FeNiPt₂ (P4/mmm), -2.25% [001] uniaxial strain by HSEsol → density of states within about 0.2 eV of the Fermi level 0.293 states/eV per atom, spin polarisation near the Fermi level -45.93 %, largest spin moment on one atom 3.724 μB, energy relative to the unstrained cell 4.334 meV/atom, uniaxial stress, positive in tension -4.465 GPa
Sn6Si3Ge (R3m) by r2SCANh → calculated band gap 0.3 eV
FKO₂Se (P2₁/m) by G0W0+BSE → binding energy of the lowest direct exciton 2.587 eV, energy of the lowest bright exciton 4.554 eV, refractive index at 589 nm with excitons 1.584
ClCsI₃KPd (Pm) by PBEsol → transverse speed of sound in a polycrystal 1.125 km/s, elastic Debye temperature 108.3 K
ScInBiO2 (I4mm), -2.4% biaxial strain in the (001) plane by rMS-RPBEl → density of states within about 0.2 eV of the Fermi level 0.204 states/eV per atom, energy relative to the unstrained cell 13.47 meV/atom, mean in-plane stress, positive in tension -4.736 GPa
Al₄CdPdY₂ (Amm2) by HSE06 → calculated band gap 0.0 eV
Se₆Sn₂Zr (C2/m) by r2SCAN+D3(BJ) → lattice constant a 14.03 Å, lattice constant b 3.806 Å, lattice constant c 9.218 Å, density 5.624 g/cm³, mean distance to the nearest neighbour 2.695 Å, β of the conventional cell 105.6 °
ScMn2Si2 (I4/mmm) by r²SCAN (remark: doubtful) → formation energy -0.6 eV per atom